Simulation summary

monoclinic Mg$_2$GeSiN$_4$ (Pc), -0.75% strain applied along the [001] axis / SevenNet-l3i5 (machine-learned potential) / average volume per atom: 11 A^3/atom
perovskite SrVO$_3$, AFM, alternating (111) planes / PBE (remark: doubtful) / largest atomic spin magnetic moment: 0.000 Bohr magnetons / energy relative to the solution obtained from ferromagnetic initial spins: -10.80 meV per V atom
GeSi7 (R3m), -1.5% biaxial strain in the (0001) plane / GFN1-xTB (tight binding) / average volume per atom: 22 A^3/atom
cubic Mn$_4$Ni$_3$Pd (Im$\bar{3}$m), fixed Mn$_4$Zn$_3$Pd cell / WC / electronic DOS in a window of about ±0.4 eV centered on the Fermi energy: 0.734 states/eV per atom / largest atomic spin magnetic moment: 3.670 Bohr magnetons
tetragonal Pb$_2$AlNbO$_6$ (P4/mmm) / HSE06@PBE / theoretical direct band gap: 2.447 eV
monoclinic HfVO$_4$ (P2$_1$/c), -0.8% strain applied along the [010] axis / PBEsol / longest O–X distance (X = first-shell neighbor): 2.097 angstrom / mean ε$_{trans}$: 0.320 %
monoclinic Cd$_4$HgS$_2$Te$_3$ (Cm), under biaxial strain of +2% in the (100) plane / Stillinger-Weber (force field) / energy difference ΔE with respect to the unstrained lattice: 6.372 meV/atom / average in-plane normal stress (+ tensile, − compressive): 1.681 GPa
trigonal ScYO$_3$ (P3m1), at 10 GPa / GW (G0W0@PBE) / theoretical direct band gap: 6.233 eV